Within DFT-r2SCAN, a neutral Ru-on-Li antisite in LiRuO3 [C2/m] (30-atom cell) is found to have a mean outward NN displacement Δr around the defect of -0.103 Å and a maximum host-atom displacement Δr_max of 0.190 Å.